{"compound": "ordered Si2.25Ge0.75N4", "space_group": "P1, triclinic", "system": "neutral germanium on the silicon site (site 9 of 9), relative to the pure elements, supercell of 28 atoms", "method": "PW91", "remark": "doubtful: it includes the strain energy of another functional's geometry", "formation energy E_f [eV]": 2.86}
{"compound": "rock-salt HfN", "space_group": "Fm-3m, cubic", "system": "(110) face, t_film = 12.7 Å", "method": "MACE-MPA-0 (machine-learned potential)", "surface energy σ [J/m^2]": 2.38}
{"compound": "Si2 Sn1", "space_group": "I-4m2, tetragonal", "method": "GLLB-SC", "computed minimum direct band gap [eV]": 0.622}
{"compound": "Ge5 P6 Si1", "space_group": "Cm, monoclinic", "system": "two-dimensional structure, 1-layer-thick film", "method": "PET-OMat-S+D3(BJ) (machine-learned potential)", "ΔH_f [eV/atom]": 0.04}
{"compound": "Al1 N1", "space_group": "Fm-3m, cubic", "system": "(110) face, t_film = 4.3 Å", "method": "DFT (r2SCAN)", "ionization potential [eV]": 4.45, "experiment": "Al1 N1 (P63mc): ionisation energy = 9.5 eV (air-exposed epitaxial film, unchanged after sputter and anneal, synchrotron ARUPS)"}
{"compound": "As2 Cs1 Zr2", "space_group": "I4/mmm, tetragonal", "method": "DFT (PBE)", "density of states within about 0.2 eV of the Fermi energy [states/eV per atom]": 0.556}
{"compound": "FeCoB2", "space_group": "Pmn21", "system": "neutral B vacancy (site 1 of 2), 32-atom cell, from the pure elements", "method": "DFT (PBEsol)", "formation energy E_f [eV]": 1.53}
{"compound": "Cr1 Ge1 Te2", "space_group": "Pnnm, orthorhombic", "system": "(100) face, t_film = 13.6 Å", "method": "DFT (PBE)", "E_vac − E_F [eV]": 4.46}
{"compound": "C1 N1 Ti2", "space_group": "P4/mmm, tetragonal", "method": "DFT (PBEsol)", "cell volume per atom [Å^3/atom]": 9.6}
{"compound": "alpha-CTa2", "space_group": "P-3m1, trigonal", "system": "neutral vacancy on the tantalum sublattice, supercell size: 27 atoms, chemical potential limit: C-rich", "method": "DFT (PBEsol)", "formation energy E_f [eV]": 4.71}
{"compound": "In6 S3 Se2 Te1", "space_group": "Cm, monoclinic", "system": "two-dimensional structure, thickness of 2 layers", "method": "DFT-LDA", "computed band gap [eV]": 0.89}
{"compound": "ordered TiSi0.75Ge0.25", "space_group": "Fmmm, orthorhombic", "system": "arsenic at the silicon position (next to 2 Ge, 2 Si and 8 Ti), doped with 16.7% arsenic", "method": "DFT (PBEsol)", "density of states within about 0.4 eV of the Fermi energy [states/eV per atom]": 0.628}